First-principles data

| crystal | symmetry | case | functional | remark | conduction-band effective mass [m₀] | experimental value |
|---|---|---|---|---|---|---|
| ordered WSe1.75Te0.25 | Cm | ε_[010] = -0.8%, uniaxial | GFN1-xTB (tight binding) | doubtful | 0.49 | - |
| ordered Ge0.5Sn0.5O2 | P21 | - | r2SCAN | - | 0.45 | - |
| SnZnO2 | Aem2 | - | GLLB-SC | - | 0.56 | - |
| MgIn2HfO6 | P-3m1 | ε_[11-20] = +2.25%, uniaxial | LDA | - | 0.30 | - |
| LiFeP2O7 | P21 | -1% uniaxial strain along [001] | PBE | not the ground state; doubtful | 7.89 | - |
| kyanite (Al2SiO5) | - | P = 4.5 GPa | mBJ | - | 0.46 | - |
| ScGe2SbS5 | P3m1 | - | LDA | - | 0.76 | - |
| ordered In0.75Ga0.25Se | P3m1 | ε_[0001] = -1%, uniaxial | PBE+D3 | doubtful: the gap is so narrow that the bands may be inverted | 0.06 | - |
| YSc4InN6 | Cm | - | LDA | - | 0.27 | - |
| TiSiC2 | P3m1 | P = 6 GPa | GLLB-SC | - | 1.01 | - |
| chalcopyrite LiGaTe2 | I-42d | - | PBEsol | doubtful | 0.50 | - |
| PbGeBr6 | P312 | - | PBE+D3(BJ) | - | 0.89 | - |
| BaSrHf2O6 | P4/mmm | under biaxial strain of -2% in the (100) plane | PBEsol | - | 0.45 | - |
| LaFeAl2O6 | I-42m | - | PBEsol | not the ground state | 1.97 | - |
| MgZnO2 | R3m | - | PBE | - | 0.25 | - |
| GaAlB2N4 | Cm | +2.4% biaxial strain in the (001) plane | PBEsol | - | 0.57 | - |
| IrHf2NbO8 | Cmm2 | ε_[100] = -1.2%, uniaxial | LDA | doubtful | 0.63 | - |
| Ga2BP3 | P3m1 | - | LDA | - | 0.37 | - |
| Ga3Sc2AlPN5 | P3 | under biaxial strain of +4.5% in the (11-20) plane | LDA | - | 0.48 | - |
| ordered Cd0.2Zn0.8S | P3m1 | under biaxial strain of -1% in the (0001) plane | PBEsol | - | 0.19 | - |
| Zr3Si3N8 | Pm | in the Ge3Si3N8 lattice | WC | doubtful | 1.22 | - |
| anti-CdCl2-type Cs2O | R-3m | at 2 GPa | PBEsol | - | 0.33 | - |
| SiC | P-6m2 | (0001) biaxial strain, ε∥ = +3.6%, ε⊥ = 0 | GFN1-xTB (tight binding) | - | 0.37 | unstrained SiC (α, P63mc): electron mass = 0.6 m_e (averaged effective mass) |
| K2TaNbO6 | P4/mmm | - | PBE | doubtful | 0.39 | - |
| Li2CuTeS3I | Cm | under biaxial strain of +1% in the (010) plane | GLLB-SC | - | 0.41 | - |
| monoclinic NaN3 | - | P = 1.5 GPa | GLLB-SC | - | 1.22 | - |
| SbVC2 | R3m | - | r²SCAN+rVV10 | doubtful: the gap is so narrow that the bands may be inverted | 0.73 | - |
| Cr2O3 | R-3c | - | r2SCAN | - | 2.70 | - |
| Hf3ZrS5Se3 | Cm | under biaxial strain of -0.5% in the (100) plane | r²SCAN+D3(BJ) | - | 0.56 | - |
| ordered Sc0.5Al0.5N | C2/m | +1.5% shear deformation between [010] and [100] | LDA | - | 0.33 | - |
| In2O3 | P3121 | under biaxial strain of -1% in the (11-20) plane | r²SCAN+rVV10 | - | 0.14 | unstrained In2O3 (Ia-3): electron mass = 0.3 m_e (crystalline) |
| NaAuC2N2 | R-3 | at 7.5 GPa | optB88-vdW | - | 0.06 | - |